Simulation summary

| compound | symmetry | system | theory | result |
|---|---|---|---|---|
| Sr$_{2}$TeI$_{2}$ | P$\bar{3}$m1, #164 | biaxial ε$_{∥}$ = -1%, (0001) plane | vdW-DF-cx | E$_{strained}$ − E$_{unstrained}$ 0.900 meV atom⁻¹; avg. in-plane stress (+ = tension) -0.371 GPa |
| Ga$_{2}$AlP$_{2}$As | P3m1, #156 | biaxial ε$_{∥}$ = +1.2%, (0001) plane | PBEsol+D3(BJ) | E$_{strained}$ − E$_{unstrained}$ 3.425 meV atom⁻¹; avg. in-plane stress (+ = tension) 2.158 GPa |
| InGaZnO$_{4}$ | R3m, #160 | under biaxial strain of +2% in the (0001) plane, other dimensions fixed | r2SCAN | E$_{strained}$ − E$_{unstrained}$ 10.99 meV atom⁻¹; avg. in-plane stress (+ = tension) 7.434 GPa |
| cubic double perovskite Sr$_{2}$AlNbO$_{6}$ | - | [110] axis strained by +1.6%, remaining dimensions unchanged | r2SCAN | E$_{strained}$ − E$_{unstrained}$ 3.171 meV atom⁻¹; uniaxial stress (tension positive) 5.287 GPa |
| Cd$_{3}$HgTl$_{4}$Cl$_{4}$ | I$\bar{4}$2m, #121 | biaxial ε$_{∥}$ = -1.2%, (001) plane | PET-OMat-S (machine-learned potential) | E$_{strained}$ − E$_{unstrained}$ 0.839 meV atom⁻¹; avg. in-plane stress (+ = tension) -0.373 GPa |
| ZnTe | P6$_{4}$22, #181 | biaxial ε$_{∥}$ = +2.4%, (11$\bar{2}$0) plane | SevenNet-0+D3(BJ) (machine-learned potential) | E$_{strained}$ − E$_{unstrained}$ 6.259 meV atom⁻¹; avg. in-plane stress (+ = tension) 1.658 GPa |
| Cd$_{3}$ZnS$_{3}$Te | Pm, #6 | biaxial ε$_{∥}$ = -1%, (010) plane | Stillinger-Weber (force field) | E$_{strained}$ − E$_{unstrained}$ 1.987 meV atom⁻¹; avg. in-plane stress (+ = tension) -1.250 GPa |
| MgZnSn2As4 | I-4 | -1% biaxial strain in the (100) plane | LDA | E$_{strained}$ − E$_{unstrained}$ 1.242 meV atom⁻¹; avg. in-plane stress (+ = tension) -0.771 GPa |
| PbB2SnO6 | R-3 | +2% uniaxial strain along [0001] | optPBE-vdW | E$_{strained}$ − E$_{unstrained}$ 0.941 meV atom⁻¹; uniaxial stress (tension positive) 1.421 GPa |
| Cd$_{2}$SSe | I4$_{1}$/amd, #141 | biaxial ε$_{∥}$ = -1.5%, (001) plane | CHGNet 0.3.0 (machine-learned potential) | E$_{strained}$ − E$_{unstrained}$ 0.778 meV atom⁻¹; avg. in-plane stress (+ = tension) -0.346 GPa |
| AuPS$_{2}$ | Cm, #8 | [001] axis strained by +2.4%, remaining dimensions unchanged | r²SCAN+D4 | E$_{strained}$ − E$_{unstrained}$ 2.586 meV atom⁻¹; uniaxial stress (tension positive) 1.668 GPa |
| ScAlN2 | R-3m | -1.6% uniaxial strain along [11-20] | PET-OMAD-S (machine-learned potential) | E$_{strained}$ − E$_{unstrained}$ 3.139 meV atom⁻¹; uniaxial stress (tension positive) -6.637 GPa |
| Na2TlInF6 | R3 | +3% shear strain between [0001] and [11-20] | SevenNet-0 (machine-learned potential) | E$_{strained}$ − E$_{unstrained}$ 0.550 meV atom⁻¹; τ$_{shear}$ 0.343 GPa |
| chalcopyrite CuGaSe$_{2}$ | I$\bar{4}$2d, #122 | biaxial ε$_{∥}$ = -0.5%, (100) plane | r2SCAN | E$_{strained}$ − E$_{unstrained}$ 0.296 meV atom⁻¹; avg. in-plane stress (+ = tension) -0.442 GPa |
| Mo$_{2}$GaC MAX phase | P6$_{3}$/mmc, #194 | biaxial ε$_{∥}$ = -1%, (0001) plane | MACE-MPA-0 (machine-learned potential) | E$_{strained}$ − E$_{unstrained}$ 2.152 meV atom⁻¹; avg. in-plane stress (+ = tension) -2.627 GPa |
| Al$_{4}$PAs$_{3}$ | P$\bar{4}$m2, #115 | biaxial ε$_{∥}$ = +2%, (001) plane | PET-MAD-S 1.6+D3(BJ) (machine-learned potential) | E$_{strained}$ − E$_{unstrained}$ 5.818 meV atom⁻¹; avg. in-plane stress (+ = tension) 2.085 GPa |